First-principles data

1. V_O in amorphous In-Ga-Zn-O (In:Ga:Zn = 10:1:1 at. ratio), number of atoms: 177, sample index: 1: DFT-r2SCAN (remark: a learned potential made the glass; not checked against measurements) mean energy over all O sites relative to the most stable form found, charge +2, each only locally relaxed 1.60 eV